Computed values

V(PO4)F (space group C2/c) was studied in Boltzmann equation in r²SCAN+U (remark: without scattering by spins), where its κ_lat anisotropy (most conductive over least conductive direction) at room temperature calculated with r2SCAN+U equals 2.45, its r2SCAN+U phonon thermal conductivity at room temperature in the direction of poorest heat conduction equals 4.94 W/mK and its average lattice thermal conductivity at room temperature from the Boltzmann transport equation with r2SCAN+U equals 9.05 W/mK.

orthorhombic yttrium chromite was studied in Boltzmann equation in r²SCAN+U (remark: without scattering by spins), where its κ_lat anisotropy (most conductive over least conductive direction) at room temperature calculated with r2SCAN+U equals 1.02, its r2SCAN+U phonon thermal conductivity at room temperature in the direction of poorest heat conduction equals 9.52 W/mK and its average lattice thermal conductivity at room temperature from the Boltzmann transport equation with r2SCAN+U equals 9.60 W/mK.